Calculated properties

| crystal | case | theory | remark | thermodynamic threshold energy at 0 K [eV] |
|---|---|---|---|---|
| gas-phase ion-pair formation e⁻ + RhCp(vtms) → RhCp⁻ + SiMe3(vinyl)⁺ + e⁻ | vtms: vinyltrimethylsilane | PBE0-D3(BJ)//ωB97X-D3(BJ) | not checked against measurements | 10.57 |
| gas-phase dissociative ionization e⁻ + NbF4(OiPr) → NbF4⁺ + OiPr + 2 e⁻ | - | ωB97M-V//ωB97X-D3(BJ) | not checked against measurements | 12.21 |
| gas-phase ion-pair formation e⁻ + Pt(OH)(Me-amd) → Pt(Me-amd)⁺ + OH⁻ + e⁻ | Me-amd: N,N'-dimethylacetamidinato | PBE0-D3(BJ)//ωB97X-D3(BJ) | not checked against measurements | 8.73 |
| gas-phase dissociative electron attachment e⁻ + MoCl2(PMe3) → MoCl(PMe3)⁻ + Cl | - | CCSD(T)//ωB97X-D3(BJ) | not checked against measurements | 3.52 |
| the gas-phase ion-pair formation e⁻ + ZrCl4(PH3) → ZrCl3(PH3)⁺ + Cl⁻ + e⁻ | - | CCSD(T)//ωB97X-D3(BJ) | not checked against measurements | 7.61 |
| the gas-phase dissociative electron attachment e⁻ + V(NtBu)H3 → VH3⁻ + NtBu | - | B2GP-PLYP-D3(BJ)//ωB97X-D3(BJ) | not checked against measurements; the double hybrid and the other functionals disagree | 3.78 |
| gas-phase ion-pair formation e⁻ + PdCl2(cod) → PdCl(cod)⁺ + Cl⁻ + e⁻ | cod: 1,5-cyclooctadiene | PBE0-D3(BJ)//ωB97X-D3(BJ) | not checked against measurements | 6.38 |
| gas-phase dissociative electron attachment e⁻ + Co(CO)2(NO)(NCMe) → Co(CO)2(NCMe) + NO⁻ | NCMe: acetonitrile | r²SCAN-D4//ωB97X-D3(BJ) | not checked against measurements | 1.88 |
| gas-phase dissociative ionization e⁻ + Cr(CO)4(CNMe) → Cr(CO)3(CNMe)⁺ + CO + 2 e⁻ | CNMe: methyl isocyanide | r²SCAN-D4//ωB97X-D3(BJ) | a ground state's spin is unsure | 8.67 |
| gas-phase dissociative ionization e⁻ + Mn(OH)(acac) → Mn(acac) + OH⁺ + 2 e⁻ | acac: acetylacetonato | B2GP-PLYP-D3(BJ)//ωB97X-D3(BJ) | not checked against measurements | 17.29 |
| gas-phase dissociative electron attachment e⁻ + CoCp(CO)(OH2) → Co(CO)(OH2)⁻ + Cp | - | ωB97M-V//ωB97X-D3(BJ) | not checked against measurements; a ground state's spin is unsure; spin-contaminated | 2.86 |
| the gas-phase dissociative ionization e⁻ + Ti(CH2Ph)Cl3 → Ti(CH2Ph)Cl2⁺ (rearranged) + Cl + 2 e⁻ | - | PBE0-D3(BJ)//ωB97X-D3(BJ) | not checked against measurements | 10.61 |
| the gas-phase dissociative electron attachment e⁻ + W(O)Et4 → W(O)Et3⁻ + C2H5 | - | PBE0-D3(BJ)//ωB97X-D3(BJ) | not checked against measurements | 0.92 |
| reaction MoCl5(SH)(g) + e⁻ → MoCl4(SH)(g) + Cl⁻(g) | - | CCSD(T)//ωB97X-D3(BJ) | not checked against measurements; some of this molecule's thresholds have a large triples correction | -2.39 |
| gas-phase dissociative ionization e⁻ + AsH(NEt2)2 → As(NEt2)2⁺ + H + 2 e⁻ | - | ωB97M-V//ωB97X-D3(BJ) | not checked against measurements | 8.49 |